{"compound": "BiSnAu₂", "space_group": "P-6m2", "system": "(11-20) surface, 6.7 Å thick layer", "method": "r²SCAN", "surface energy γ [J/m2]": 0.58}
{"compound": "Sr2Rh", "space_group": "Fm-3m", "system": "(311) surface, 10.9 Å film", "method": "r²SCAN", "remark": "doubtful: the cells may differ in a second way, such as a distortion that only some of them made, so their differences needn't come from the stated change", "surface energy γ [J/m2]": 0.59}
{"compound": "Al₂SrH₂", "space_group": "P-3m1", "system": "(11-20) surface, 9.0 Å thick layer", "method": "GGA-PBEsol", "surface energy γ [J/m2]": 1.16}
{"compound": "MgGa5", "space_group": "C2/m", "system": "(110) surface, 7.3 Å film", "method": "GGA-PBEsol", "surface energy γ [J/m2]": 0.57}
{"compound": "AlMn₂Mo", "space_group": "P4/mmm", "system": "(110) surface, 4.2 Å thick layer", "method": "r²SCAN", "remark": "doubtful", "surface energy γ [J/m2]": 1.84}
{"compound": "Sc2AsSb", "space_group": "P4/mmm", "system": "(110) surface, 8.4 Å film", "method": "WC", "remark": "doubtful: it includes the strain energy of another functional's geometry", "surface energy γ [J/m2]": 0.68}
{"compound": "ZnZr₂N", "space_group": "R-3m", "system": "(11-20) surface, 4.9 Å thick layer", "method": "HISS+SOC", "remark": "doubtful: it includes the strain energy of another functional's geometry", "surface energy γ [J/m2]": 1.99}
{"compound": "ordered InP₀.₇₅As₀.₂₅", "space_group": "P3m1", "system": "(11-20) surface, 6.3 Å thick layer", "method": "GGA-PBEsol", "surface energy γ [J/m2]": 0.62}
{"compound": "Ca₃Sr₂Ba₄", "space_group": "C2/m", "system": "(010) surface, 9.3 Å thick layer", "method": "PET-OMat-S (machine-learned potential)", "surface energy γ [J/m2]": 0.29}
{"compound": "Mg₅SrP₄", "space_group": "P-3m1", "system": "(11-20) surface, 4.2 Å thick layer", "method": "r²SCAN", "surface energy γ [J/m2]": 0.85}
{"compound": "InCuAu₃", "space_group": "Pmmn", "system": "(001) surface, 15.6 Å thick layer", "method": "HSE", "remark": "doubtful: it includes the strain energy of another functional's geometry", "surface energy γ [J/m2]": 0.82}
{"compound": "HfSbTe", "space_group": "Immm", "system": "(100) surface, 7.7 Å film", "method": "AM05", "remark": "doubtful: it includes the strain energy of another functional's geometry", "surface energy γ [J/m2]": 1.20}